ZnP2N4 [R-3] was studied in r²SCAN, where its mean electron effective mass equals 1.70 m_e.
K4Ac3PuS8 [R-3m] was studied in r²SCAN+rVV10, where its mean electron effective mass equals 12.00 m_e.
Rb2AgBr2Cl2 [Pmm2] was studied in r²SCAN+rVV10, where its mean electron effective mass equals 5.50 m_e.
MnTl2SiPo4 [I-42m] was studied in r²SCAN+rVV10, where its mean electron effective mass equals 0.32 m_e.